Task: estimate the TM result for ZnCuIr2 (P4mm).
Answer: electronic DOS in a window of about ±0.4 eV centered on the Fermi energy 0.724 states/eV per atom

Task: estimate the OFR2 result for substitutional Al on the Ga site (AlGa) in Ga2CoIr2FeHf2 (P-4m2) (25% Al).
Answer: electronic DOS in a window of about ±0.4 eV centered on the Fermi energy 0.288 states/eV per atom, spin polarization ratio near the Fermi energy 23.05 %, total spin moment m_s of the cell 1.935 μB and highest spin moment of any atom 1.138 μB

Q: What does HSE03 give for substitutional Si on the C site (Si_C) in Au2V4CN (P-3m1) (1 in 4)?
A: The electronic DOS in a window of about ±0.4 eV centered on the Fermi energy is 0.580 states/eV per atom.

Q: What does HSE give for substitutional Br on the Se site (BrSe) (next to 1 Mo and 2 W) in MoTiW2Se8 (Pmm2) (1 in 16)?
A: The electronic DOS in a window of about ±0.4 eV centered on the Fermi energy is 0.213 states/eV per atom.

Q: What does DFT-LDA give for Sn2TiTe2Se4 (C2/m)?
A: The electronic DOS in a window of about ±0.4 eV centered on the Fermi energy is 0.640 states/eV per atom.

Q: What does DFT-LDA give for a neutral Sc-on-Al antisite in Sc2MoAl3 (R-3m) (24-atom cell)?
A: The electronic DOS in a window of about ±0.4 eV centered on the Fermi energy is 0.819 states/eV per atom.

Q: What does optB88-vdW give for substitutional Ni on the Pt site (NiPt) (6-fold site) in Ga4Pt4La3 (C2/m) (1 in 12)?
A: The electronic DOS in a window of about ±0.4 eV centered on the Fermi energy is 0.505 states/eV per atom.

Task: estimate the HSE result for neutral antisite P on the Au sublattice (PAu) in AuPd3La2P4 (P-4m2) (40-atom cell).
Answer: electronic DOS in a window of about ±0.4 eV centered on the Fermi energy 0.272 states/eV per atom